{"compound": "CaCu5-type YCu5", "space_group": "P6/mmm", "method": "DFT-LDA", "formation energy per atom [eV atom⁻¹]": -0.20}
{"compound": "columbium carbide", "space_group": "P-6m2, no. 187", "experimental value": "NbC (NaCl type, Fm-3m): formation enthalpy -138.2 kJ/mol, or -0.7162 eV/atom", "method": "DFT-LDA", "remark": "doubtful: it includes the strain energy of another functional's geometry", "formation energy per atom [eV atom⁻¹]": -0.19}
{"compound": "Bi5AsSe4Te5", "space_group": "P3m1", "method": "SevenNet-0+D3(BJ) (machine-learned potential)", "formation energy per atom [eV atom⁻¹]": -0.27}
{"compound": "bixbyite yttrium sesquioxide", "experimental value": "formation enthalpy -1900 kJ/mol (298 K)", "method": "DFT (PBE)", "formation energy per atom [eV atom⁻¹]": -3.58}
{"compound": "HoFe2Sn2", "space_group": "I4/mmm, no. 139", "method": "DFT (PBEsol)", "formation energy per atom [eV atom⁻¹]": -0.13}
{"compound": "GeSi4C5", "space_group": "R3m, no. 160", "method": "DFT-LDA", "formation energy per atom [eV atom⁻¹]": -0.13}
{"compound": "SrCaPCl", "space_group": "P4/mmm, no. 123", "method": "WC", "formation energy per atom [eV atom⁻¹]": -1.73}
{"compound": "AgBiTeCl2", "space_group": "Cmcm", "method": "DFT-LDA", "remark": "doubtful: it includes the strain energy of another functional's geometry", "formation energy per atom [eV atom⁻¹]": -0.57}
{"compound": "CsLaZr2Se6", "space_group": "P-6m2, no. 187", "method": "DFT (PBE)", "remark": "doubtful: it includes the strain energy of another functional's geometry", "formation energy per atom [eV atom⁻¹]": -1.41}
{"compound": "Al3AsSb2", "space_group": "I-4m2, no. 119", "method": "PET-OMat-S (machine-learned potential)", "formation energy per atom [eV atom⁻¹]": -0.23}
{"compound": "BaAl2HfO6", "space_group": "P4/mmm, no. 123", "method": "DFT (PBE)", "formation energy per atom [eV atom⁻¹]": -2.78}
{"compound": "Cu2SiP2Cl2", "space_group": "Fmm2", "method": "DFT (PBE)", "formation energy per atom [eV atom⁻¹]": -0.25}
{"compound": "zinc germanium dinitride", "space_group": "R3m, no. 160", "method": "PBE+D3(BJ)", "formation energy per atom [eV atom⁻¹]": -0.11}
{"compound": "GaAlN2", "space_group": "P3m1, no. 156", "method": "DFT (r2SCAN)", "remark": "doubtful: it includes the strain energy of another functional's geometry", "formation energy per atom [eV atom⁻¹]": -1.10}
{"compound": "CuZn", "space_group": "R-3m", "experimental value": "CuZn (β′, Pm-3m): formation enthalpy -23.45 kJ/mol (298 K)", "method": "MACE-MPA-0 (machine-learned potential)", "formation energy per atom [eV atom⁻¹]": -0.06}
{"compound": "CoPt3Ni2Cu6", "space_group": "Pmm2, no. 25", "method": "DFT (PBE)", "remark": "doubtful: it includes the strain energy of another functional's geometry", "formation energy per atom [eV atom⁻¹]": -0.02}
{"compound": "ZrSeTe", "space_group": "P3m1, no. 156", "method": "r2SCAN+rVV10", "remark": "doubtful: it includes the strain energy of another functional's geometry", "formation energy per atom [eV atom⁻¹]": -1.30}
{"compound": "SnZrGe2S8", "space_group": "Pmm2", "method": "PBE+D3(BJ)", "formation energy per atom [eV atom⁻¹]": -0.56}
{"compound": "Si3Sb4", "space_group": "P6_3/m, no. 176", "method": "DFT (PBE)", "formation energy per atom [eV atom⁻¹]": 0.38}
{"compound": "SnSi7Ge8", "space_group": "Cm, no. 8", "method": "DFT (PBE)", "formation energy per atom [eV atom⁻¹]": 0.04}
{"compound": "Sn2Si3C5", "space_group": "R3m", "method": "r2SCAN+rVV10", "remark": "doubtful: it includes the strain energy of another functional's geometry", "formation energy per atom [eV atom⁻¹]": 0.68}
{"compound": "TiSnS2Se2", "space_group": "Pm, no. 6", "method": "PET-MAD-S 1.6 (machine-learned potential)", "remark": "doubtful: it includes the strain energy of another functional's geometry", "formation energy per atom [eV atom⁻¹]": -0.89}
{"compound": "In2AuSn", "space_group": "P3m1, no. 156", "method": "DFT (PBEsol)", "remark": "doubtful: it includes the strain energy of another functional's geometry", "formation energy per atom [eV atom⁻¹]": -0.02}
{"compound": "silicon diphosphate", "space_group": "P2_1/c, no. 14", "method": "DFT (PBEsol)", "formation energy per atom [eV atom⁻¹]": -2.37}
{"compound": "NaCaSb", "space_group": "P4/nmm, no. 129", "method": "DFT (PBEsol)", "formation energy per atom [eV atom⁻¹]": -0.67}
{"compound": "CdIn2SnO4", "space_group": "P-3m1, no. 164", "method": "SevenNet-0 (machine-learned potential)", "remark": "doubtful: it includes the strain energy of another functional's geometry", "formation energy per atom [eV atom⁻¹]": -0.98}
{"compound": "palladium ditelluride", "space_group": "P-3m1, no. 164", "experimental value": "formation enthalpy -75.75 kJ/mol (298.15 K, solution calorimetry)", "method": "rev-vdW-DF2", "formation energy per atom [eV atom⁻¹]": -0.33}
{"compound": "Pb2TiHfO6", "space_group": "Pmm2, no. 25", "method": "DFT (PBE)", "remark": "doubtful: it includes the strain energy of another functional's geometry", "formation energy per atom [eV atom⁻¹]": -2.42}
{"compound": "disilicon dinitride oxide", "space_group": "Cmc2_1, no. 36", "experimental value": "formation enthalpy -925 kJ/mol, or -1.917 eV/atom (sinoite, 298.15 K)", "method": "DFT (PBEsol)", "formation energy per atom [eV atom⁻¹]": -1.73}
{"compound": "BiNbSe4", "space_group": "P-6m2, no. 187", "method": "DFT-LDA", "remark": "doubtful: it includes the strain energy of another functional's geometry", "formation energy per atom [eV atom⁻¹]": -0.36}
{"compound": "NaBiF4", "space_group": "R-3m", "method": "DFT (PBE)", "formation energy per atom [eV atom⁻¹]": -2.53}
{"compound": "Tl2TeI6", "space_group": "Fm-3m, no. 225", "method": "DFT (PBEsol)", "formation energy per atom [eV atom⁻¹]": -0.51}